YAl$_3$C$_3$ (R3m), neutral missing aluminum atom (V$_{Al}$)
functional: DFT-r2SCAN
change of the net moment by a vacancy: 0.00 μB

Al$_8$C$_3$N$_4$ (R$\bar{3}$m), neutral missing nitrogen atom (V$_{N}$)
functional: DFT-r2SCAN
change of the net moment by a vacancy: 0.00 μB